DFT results

Formula, Space group, System, Theory, Remark, Result
CsCuO2, Cmcm, temperature: 300, Boltzmann equation in PBEsol, -, "directionally averaged lattice thermal conductivity κ_l at 300 K from the phonon BTE with PBEsol force constants 3.70 W/m·K; lowest directional κ_L at 300 K from the PBEsol phonon Boltzmann transport equation 0.95 W/m·K; ratio of κ_ph in the most conductive direction to that in the least conductive (300 K, Boltzmann equation, PBEsol) 9.51; average fractional linewidth Γ/ω at T = 300 K from the phonon BTE with PBEsol force constants 4.97 %; ratio of off-diagonal to total phonon thermal conductivity at 300 K in a PBEsol BTE calculation 7.26 %"
DyLu₂Co₉, R3̄m, -, PBEsol, 4f moments left out, magnetic moment per atom 0.9 Bohr magnetons per atom